DFT results

1. Cr2Ru3Sn (P4/mmm), on the lattice of Cr2Ru3Al: PBEsol+DMFT maximum PM-phase persistent d-shell moment 1.126 μ_B, highest instantaneous on-site magnetic moment of the d electrons 2.273 μ_B, quasiparticle mass enhancement 1.830
2. Al5Zn2Ti (C2/m), +2% (010) biaxial strain: PBEsol+DMFT maximum PM-phase persistent d-shell moment 0.121 μ_B, highest instantaneous on-site magnetic moment of the d electrons 1.673 μ_B, quasiparticle mass enhancement 1.070
3. CrGe2F6 (P-1): PBEsol+DMFT maximum PM-phase persistent d-shell moment 3.934 μ_B, highest instantaneous on-site magnetic moment of the d electrons 3.958 μ_B
4. NiScO3 (Pnma): PBEsol+DMFT maximum PM-phase persistent d-shell moment 0.687 μ_B, highest instantaneous on-site magnetic moment of the d electrons 1.382 μ_B, quasiparticle mass enhancement 2.887
5. CoTi6S2 (P-62m): PBEsol+DMFT maximum PM-phase persistent d-shell moment 0.155 μ_B, highest instantaneous on-site magnetic moment of the d electrons 1.629 μ_B, quasiparticle mass enhancement 1.217
6. Al2Ni4La (I4/mmm): PBEsol+DMFT maximum PM-phase persistent d-shell moment 0.076 μ_B, highest instantaneous on-site magnetic moment of the d electrons 0.989 μ_B, quasiparticle mass enhancement 1.320
7. Nb2SiC (P63/mmc), +1% biaxial strain in the (0001) plane: PBEsol+DMFT maximum PM-phase persistent d-shell moment 0.059 μ_B, highest instantaneous on-site magnetic moment of the d electrons 1.687 μ_B, quasiparticle mass enhancement 1.060
8. Fe2SrS6 (P-31m): PBEsol+DMFT maximum PM-phase persistent d-shell moment 0.326 μ_B, highest instantaneous on-site magnetic moment of the d electrons 1.726 μ_B, quasiparticle mass enhancement 1.269